{"compound": "cubic Cs1 O3 Rb2 Sb1", "space_group": "P2_13, no. 198", "method": "DFT (r2SCAN)", "E_form [eV/atom]": -1.7}
{"compound": "tetragonal intermetallic NaTl4", "space_group": "I4/mmm, no. 139", "method": "DFT (r2SCAN)", "E_form [eV/atom]": 0.0}
{"compound": "LiSbS2", "space_group": "P21/m", "method": "r2SCAN+rVV10", "volume per atom [Å³ per atom]": 21}
{"compound": "tetragonal intermetallic Ca2AgAl7", "space_group": "P4mm, no. 99", "method": "linear response in r2SCAN", "e-ph coupling parameter λ from the r²SCAN meta-GGA": 0.23}
{"compound": "hexagonal iridium zinc germanide (Ir3Zn2Ge)", "space_group": "P-62m, no. 189", "method": "DFT (r2SCAN)", "calculated band gap [eV]": 0.0}
{"compound": "PtSi4As2", "space_group": "Cm", "method": "hybrid DFT (HSE06)", "calculated smallest valence-to-conduction band separation at the same k-point [eV]": 1.16}
{"compound": "trigonal magnesium aluminum silicide (MgAl2Si2)", "space_group": "P-3m1, no. 164", "method": "anisotropic Eliashberg theory in PBEsol", "superconducting critical temperature Tc (anisotropic Migdal–Eliashberg) [K]": 0.3}
{"compound": "tetragonal strontium lead selenide (Sr2PbSe3)", "space_group": "P4/mmm, no. 123", "method": "r2SCAN+rVV10", "m*_DOS,e [m₀]": 0.51, "lightest principal electron mass [m₀]": 0.14, "largest principal value of the conduction-band effective mass tensor [m₀]": 3.48, "interband spacing to the next-higher band at the electron band edge [eV]": 0.00, "hole density-of-states effective mass [m₀]": 0.19, "hole effective mass in the lightest direction [m₀]": 0.19}
{"compound": "trigonal B1 Cl2 Hf1 Zr1", "space_group": "P3m1, no. 156", "method": "r2SCAN+rVV10", "net magnetization [μ_B/atom]": 0.0}
{"compound": "AcOF", "space_group": "R-3m", "method": "DFT (r2SCAN)", "frequency of the highest optical mode at q = 0 neglecting LO–TO splitting [cm^-1]": 430, "position of the strongest Raman peak between 120 and 400 cm⁻¹ [cm^-1]": 357, "absolute Raman efficiency of the dominant line in the 120–400 cm⁻¹ window [10⁻⁹ per cm and steradian]": 97.4, "Raman efficiency summed over all non-longitudinal modes between 120 and 400 cm⁻¹ [10⁻⁹ per cm and steradian]": 169.2, "integrated intensity of the strongest Raman peak between 120 and 400 cm⁻¹ relative to the whole spectrum [%]": 49}
{"compound": "tetragonal intermetallic Dy2Rh2CdBi2", "space_group": "P-4m2, no. 115", "method": "DFT-PBEsol", "density [g/cc]": 11.46, "DOS at the Fermi level [per eV per atom]": 0.27}
{"compound": "δ-Ni2Al3", "method": "DFT-PBEsol", "resistivity of a square wire of width 8 nm at 300 K [μΩ·cm]": 17.6, "ρph(300 K) × density [μΩ cm g/cm³]": 25.4}